At the TASK level, Fe5Ga2Si in I4/mmm shows an electronic DOS in a window of about ±0.2 eV centered on the Fermi energy of 0.841 states/eV per atom, a spin polarization near the Fermi level of -64.49 % and a maximum spin magnetic moment on a single atom of 2.693 μB.
According to BEEF-vdW, HfTi4N5 in I4/mmm (+0.75% strain applied along the [110] axis) has an electronic DOS in a window of about ±0.2 eV centered on the Fermi energy of 0.440 states/eV per atom.